* rhombohedral C₂NbTa [R3̄m], Cᵢ[0] defect, 28-atom supercell: PW91 N(E) within ~0.4 eV of E_F 0.324 states/eV per atom
* WSSe [Cm]: PBE+D3(BJ) average volume per atom 19 Å^3/atom
* Mn9Cu3C2N [P-3m1]: PET-OMat-S (machine-learned potential) average volume per atom 11 Å^3/atom
* LiZnN [F-43m], (110) surface, 8.6 Å film: HSE06@PBE CBM depth below vacuum 3.1 eV
* ILi, (110) film, thickness ~10 Å, Na replacing the outermost Li atoms: DFT-LDA ionisation energy 5.3 eV
* rhombohedral NiSi₂ [R3̄m], ε_biaxial = -2%, strain plane (111): GGA-PBEsol N(E) within ~0.4 eV of E_F 0.299 states/eV per atom
* NbMoAs2 [Imm2]: PET-OMat-S (machine-learned potential) average volume per atom 17 Å^3/atom
* rock-salt PbSe [Fm3̄m], (001) surface, film thickness 18.3 Å: PET-MAD-S 1.6 (machine-learned potential) surface energy per unit area 0.2 J/m²